Simulation summary

Calculations on intermetallic Tm₃Ir [#62] with DFT (r2SCAN) yield a V/N of 25.2 Å^3/atom. Calculations on Ra₂MgCl₆ (radium magnesium chloride) [#14] with r²SCAN+rVV10 yield a D_calc of 4.46 g/cm^3, a formation energy with respect to competing phases of 5 meV/atom and an E_coh per atom of 4.17 eV per atom.